DFT results

According to r²SCAN+rVV10, Cr₅B₃ in I4/mcm has a crystal cohesive energy of 5.01 eV atom⁻¹.

According to DFT (r2SCAN), CrB-type NbB in Cmcm has a crystal cohesive energy of 7.16 eV atom⁻¹.

At the r²SCAN+rVV10 level, Mn₂BaP₂ in I4/mmm shows a crystal cohesive energy of 4.31 eV atom⁻¹.

At the DFT (r2SCAN) level, OsSe₂ in Pa3̄ shows a crystal cohesive energy of 4.64 eV atom⁻¹. Measurements on it find a cohesive energy of 4.42 eV per atom (heats of formation).